Calculated properties

bare beta-Ga₂O₃(010), ligand transfer O* + COF2 → O-COF* + F*, which hands F to a top Ga atom (originally bonded to 3 O), cell area 1.37 nm² by r2SCAN+rVV10 (remark: the surface is metastable, as it has a lower form) -> d_F-Ga (new bond, product) 1.86 Å, d_C-O (new bond, product) 1.26 Å